DFT results

Within HSE, Mg2Ge3O8 (C2/m) is found to have a static permittivity of 9.
Within r2SCAN+rVV10, the (310) surface of bcc SF6 (Im-3m) (remark: perhaps lowered by a distortion) is found to have a surface energy of 0.1 J/m2.
Within r2SCAN+DMFT at 600 K with a fixed double counting, paramagnetic, with an assumed rate for phonons, Fe2Ge2Ho (I4/mmm) is found to have a resistivity at 600 K by DMFT of 160 μΩ cm.
Within r2SCAN+rVV10, K2Se3Sn (P-1) is found to have an energy of formation of -1.0 eV/atom.